Within r2SCAN, GaMn3Ti2 (#194) is found to have a titanium 3d density of states at the Fermi energy per eV per titanium atom of 1.15, a manganese 3d density of states at the Fermi energy per eV per manganese atom of 0.57, a gallium 4s density of states at the Fermi energy per eV per gallium atom of 0.035 and a gallium 4p density of states at the Fermi energy per eV per gallium atom of 0.20. In2Au5 (#15) was studied in r2SCAN, where its average atomic basin volume of gold from Bader analysis equals 19.9 Å³ and its average atomic basin volume of indium from Bader analysis equals 15.9 Å³. Within r2SCAN, TiTa2W (Fm-3m) is found to have an atomic volume of 17.1 Å^3/atom. Ti3PtC (Cmcm) was studied in r2SCAN, where its mean Bader charge on titanium atoms equals 1.43 e, its mean Bader charge on platinum atoms equals -2.17 e and its mean Bader charge on carbon atoms equals -2.11 e. Within r2SCAN, SnAu2Pd9 (#123) is found to have a Pd 4d electron count per atom (filled states) of 9.3, a barycentre of the filled part of the Pd 4d band referenced to the Fermi energy of -2.41 eV, an Au 5d electron count per atom (filled states) of 9.7, a barycentre of the filled part of the Au 5d band referenced to the Fermi energy of -4.03 eV, a Sn 5s electron count per atom (filled states) of 1.3 and a barycentre of the filled part of the Sn 5s band referenced to the Fermi energy of -8.12 eV. Within r2SCAN, Tc2ScO8Cl (#164) is found to have an average atomic basin volume of scandium from Bader analysis of 9.1 Å³, an average atomic basin volume of technetium from Bader analysis of 11.2 Å³, an average atomic basin volume of oxygen from Bader analysis of 16.6 Å³ and an average atomic basin volume of chlorine from Bader analysis of 28.2 Å³. Within r²SCAN+rVV10, CuMnFeTe3 (P21/m) is found to have a Te 5s electron count per atom (filled states) of 1.9, a barycentre of the filled part of the Te 5s band referenced to the Fermi energy of -11.35 eV, a Te 5p electron count per atom (filled states) of 4.5 and a barycentre of the filled part of the Te 5p band referenced to the Fermi energy of -2.94 eV. Within r²SCAN+rVV10, Ca5PbSe6 (C2/m) is found to have a DOS effective mass md* of the conduction band of 0.87 mₑ, a CB effective density of states at 300 K of 2.1e+19 cm⁻³, a CB1–CB2 separation of 0.56 eV, a hole effective mass mh* of 2.3 mₑ, a hole density-of-states effective mass of 3.6 mₑ and an effective density of states for holes at T = 300 K of 1.7e+20 cm⁻³. Cd2KCs3F9 (#164) was studied in r2SCAN, where its calculated VBM–CBM gap equals 0.00 eV. Within r2SCAN, GaLi2H5 (#141) is found to have an average atomic basin volume of lithium from Bader analysis of 3.7 Å³, an average atomic basin volume of gallium from Bader analysis of 15.7 Å³ and an average atomic basin volume of hydrogen from Bader analysis of 12.0 Å³. Within r2SCAN, PtAuS2O8 (#12) is found to have a distance between the nearest sulfur and oxygen atoms of 1.45 Å, a distance between the nearest platinum and oxygen atoms of 2.02 Å and a distance between the nearest gold and oxygen atoms of 2.04 Å. CaYbBr4 (Cmmm) was studied in r²SCAN+rVV10, where its calcium electric field gradient (Vzz) equals -0.50 ×10²¹ V/m², its asymmetry parameter η of the Ca EFG tensor equals 0.17, its magnitude of CQ(Ca) equals 0.497 MHz, its highest pure quadrupole resonance frequency of calcium equals 0.106 MHz, its ytterbium electric field gradient (Vzz) equals -2.00 ×10²¹ V/m² and its asymmetry parameter η of the Yb EFG tensor equals 0.97. Within r2SCAN, Hf4C2SbTe (#187) is found to have an atomic volume of 17.5 Å^3/atom. Within r²SCAN+rVV10, BiScSr (#139) is found to have a resistivity–mean free path product along the worst axis of 107 ×10⁻¹⁶ Ω m² and a current spin polarization of 46 %. Pu3BaRb2O12 (#166) was studied in r2SCAN, where its net magnetic moment μ equals 0.00 μB per atom. Al3Zr4Sc2N3 (#15) was studied in r2SCAN, where its unscreened plasma frequency equals 3.12 eV, its rms electron group velocity at EF equals 4.58 ×10⁵ m/s, its figure of merit ρ0λ equals 24.4 ×10⁻¹⁶ Ω m², its ħω_p,min equals 2.07 eV, its largest principal value of ωp equals 3.54 eV and its resistivity–mean free path product along the best axis equals 19.5 ×10⁻¹⁶ Ω m².